According to RPBE on rescaled r²SCAN geometries, the F-S complex formed by replacing two Cu atoms with one F and one S in Cu [Fm-3m, no. 225] (supercell size: 108 sites) (remark: the same calculation in r2SCAN missed its lab check on indium's pairs in Cu and Ag; the two sharing one site, which wasn't tried, may be lower) has an E_bind for the most energetically favourable geometry found (positive if bound) of 0.388 eV.